crystal; space group; functional; result
monoclinic Ag₃MoBr₂Cl₆; #12; r²SCAN+U+rVV10; "occupation n_4d per Ag atom 9.7; Ag 4d-band center vs. E_F (occupied states) -2.90 eV; occupation n_4d per Mo atom 4.5; Mo 4d-band center vs. E_F (occupied states) -3.12 eV; occupation n_4p per Br atom 5.4; Br 4p-band center vs. E_F (occupied states) -2.45 eV"
RbHg2InS4; I222; r²SCAN+rVV10; "occupation n_4p per Rb atom 6.0; occupied Rb 4p band center relative to the valence band maximum -9.30 eV; occupation n_5d per Hg atom 9.9; occupied Hg 5d band center relative to the valence band maximum -6.15 eV; occupation n_5s per In atom 1.0; occupied In 5s band center relative to the valence band maximum -5.77 eV"
orthorhombic Li₂PdP₂O₇; #74; r2SCAN; "occupation n_4d per Pd atom 8.6; occupied Pd 4d band center relative to the valence band maximum -2.28 eV; occupation n_3p per P atom 1.1; occupied P 3p band center relative to the valence band maximum -7.13 eV; occupation n_2p per O atom 5.0; occupied O 2p band center relative to the valence band maximum -4.78 eV"
monoclinic Pt(HF₂)F₄; #12; r²SCAN+rVV10; "occupation n_5d per Pt atom 7.0; occupied Pt 5d band center relative to the valence band maximum -4.38 eV; occupation n_1s per H atom 0.3; occupied H 1s band center relative to the valence band maximum -8.35 eV; occupation n_2p per F atom 5.4; occupied F 2p band center relative to the valence band maximum -3.40 eV"
monoclinic barium platinum germanide BaPt₃Ge₂; #12; r2SCAN; "occupation n_5p per Ba atom 6.0; Ba 5p-band center vs. E_F (occupied states) -13.63 eV; occupation n_5d per Pt atom 9.1; Pt 5d-band center vs. E_F (occupied states) -3.55 eV; occupation n_4s per Ge atom 1.5; Ge 4s-band center vs. E_F (occupied states) -9.34 eV"
tetragonal calcium bismuth antimonide Ca₈Bi₅Sb; #82; r²SCAN+rVV10; "occupation n_5p per Sb atom 4.8; Sb 5p-band center vs. E_F (occupied states) -1.42 eV"
monoclinic barium copper antimonide Ba₂CuSb₂; #12; r²SCAN+rVV10; "occupation n_5p per Ba atom 6.0; Ba 5p-band center vs. E_F (occupied states) -14.10 eV; occupation n_3d per Cu atom 9.8; Cu 3d-band center vs. E_F (occupied states) -3.22 eV; occupation n_5s per Sb atom 1.8; Sb 5s-band center vs. E_F (occupied states) -9.24 eV"
orthorhombic AgMoO₂(AsO₄); #19; r2SCAN; "occupation n_4d per Ag atom 9.9; occupied Ag 4d band center relative to the valence band maximum -0.89 eV; occupation n_4d per Mo atom 3.4; occupied Mo 4d band center relative to the valence band maximum -4.71 eV; occupation n_4s per As atom 0.5; occupied As 4s band center relative to the valence band maximum -9.24 eV"
triclinic C₁₃H₁₂F₃IN₂; #2; r²SCAN+rVV10; "occupation n_2p per C atom 2.7; occupied C 2p band center relative to the valence band maximum -5.52 eV; occupation n_1s per H atom 0.7; occupied H 1s band center relative to the valence band maximum -5.88 eV; occupation n_2p per N atom 3.3; occupied N 2p band center relative to the valence band maximum -4.23 eV"
tetragonal Ta-V-Rh compound Ta₂VRh₉; #123; r2SCAN; "occupation n_5d per Ta atom 3.7; Ta 5d-band center vs. E_F (occupied states) -3.41 eV; occupation n_3d per V atom 3.7; V 3d-band center vs. E_F (occupied states) -2.38 eV; occupation n_4d per Rh atom 8.2; Rh 4d-band center vs. E_F (occupied states) -3.12 eV"
tetragonal Ba-Ga-Sn compound BaGa₂Sn₂; #139; r2SCAN; "occupation n_5s per Sn atom 1.3; Sn 5s-band center vs. E_F (occupied states) -7.90 eV; occupation n_5p per Sn atom 2.8; Sn 5p-band center vs. E_F (occupied states) -3.37 eV"
rhombohedral Ag₄Ge₂Te₅; #166; r²SCAN+rVV10; "occupation n_4d per Ag atom 9.8; Ag 4d-band center vs. E_F (occupied states) -4.38 eV; occupation n_4s per Ge atom 1.8; Ge 4s-band center vs. E_F (occupied states) -7.43 eV; occupation n_4p per Ge atom 2.2; occupation n_5s per Te atom 1.8"
rhombohedral Zr-Fe-Ir compound Zr₂FeIr₃; #166; r2SCAN; "occupation n_4d per Zr atom 3.0; Zr 4d-band center vs. E_F (occupied states) -2.81 eV; occupation n_3d per Fe atom 6.5; Fe 3d-band center vs. E_F (occupied states) -3.43 eV; occupation n_5d per Ir atom 7.9; Ir 5d-band center vs. E_F (occupied states) -3.49 eV"
tetragonal zirconium titanium gold oxide Zr₂TiAuO; #123; r2SCAN; "occupation n_2p per O atom 4.8; O 2p-band center vs. E_F (occupied states) -7.89 eV"
monoclinic cesium thorium tin telluride Cs₂Th₂SnTe₆; #12; r²SCAN+rVV10; "occupation n_5p per Cs atom 6.0; occupied Cs 5p band center relative to the valence band maximum -8.62 eV; occupation n_6d per Th atom 2.4; occupation n_5f per Th atom 0.6; occupied Th 5f band center relative to the valence band maximum -1.03 eV; occupation n_5s per Sn atom 1.9"
C36H26Br2N2O8; P-1; r²SCAN+rVV10; "occupation n_2p per N atom 3.5; occupied N 2p band center relative to the valence band maximum -6.77 eV; occupation n_4p per Br atom 5.0; occupied Br 4p band center relative to the valence band maximum -2.61 eV"